DFT results

formula, symmetry, method, result, measured
V3Re4Co, Im-3m, DFT-r2SCAN, ρ_calc 14.64 g cm⁻³; E_compound − E_competing phases 96 meV atom⁻¹; atomization energy per atom 6.35 eV/atom; N(E_F) 0.75 per eV per atom, -
Hf7ZrO16, I-4m2, DFT-r2SCAN, ρ_calc 9.94 g cm⁻³; E_compound − E_competing phases 45 meV atom⁻¹; atomization energy per atom 7.74 eV/atom, -
RaLaFe2O5, P4/mmm, DFT-r2SCAN, ρ_calc 7.49 g cm⁻³; E_compound − E_competing phases 19 meV atom⁻¹; atomization energy per atom 5.70 eV/atom, -
Mn3Fe2B2, I4_1/amd, DFT-r2SCAN, ρ_calc 7.08 g cm⁻³; atomization energy per atom 4.66 eV/atom; N(E_F) 0.474 per eV per atom, -
Zn4BeSi2O8(O2), C2221, DFT-r2SCAN, ρ_calc 4.15 g cm⁻³; E_compound − E_competing phases 135 meV atom⁻¹; atomization energy per atom 4.87 eV/atom, -
ZrNbAl6, Cmmm, DFT-r2SCAN, ρ_calc 4.34 g cm⁻³; E_compound − E_competing phases 28 meV atom⁻¹; atomization energy per atom 4.68 eV/atom; N(E_F) 0.25 per eV per atom, -
Zn2InSbO6, R3, DFT-r2SCAN, ρ_calc 6.79 g cm⁻³; E_compound − E_competing phases 13 meV atom⁻¹; atomization energy per atom 4.17 eV/atom, -
Ti2GaN, P6_3/mmc, DFT-r2SCAN, ρ_calc 5.78 g cm⁻³; E_compound − E_competing phases -41 meV atom⁻¹; atomization energy per atom 5.57 eV/atom; N(E_F) 0.41 per eV per atom, "density 5.75 g/cm³ (hexagonal, calculated from lattice parameters)"
KBeAs, Pnma, DFT-r2SCAN, ρ_calc 2.79 g cm⁻³; E_compound − E_competing phases -105 meV atom⁻¹; atomization energy per atom 3.07 eV/atom, -
Re6ZnAl2, I4/mmm, DFT-r2SCAN, ρ_calc 16.06 g cm⁻³; atomization energy per atom 6.06 eV/atom; N(E_F) 0.46 per eV per atom, -
hexagonal WO3, P6/mmm, DFT-r2SCAN, ρ_calc 6.45 g cm⁻³; E_compound − E_competing phases 48 meV atom⁻¹; atomization energy per atom 6.39 eV/atom, "WO3 (P21/c): density 7.16 g/cm³ (specific gravity), cohesive energy 6.3217 eV per atom (standard enthalpy of atomisation at 298 K)"
Zr3BeB5, P-62m, DFT-r2SCAN, ρ_calc 5.80 g cm⁻³; E_compound − E_competing phases 20 meV atom⁻¹; atomization energy per atom 6.68 eV/atom; N(E_F) 0.20 per eV per atom, -